We ran r2SCAN on Li/BP(110) and found that its interface energy is -0.64 J/m².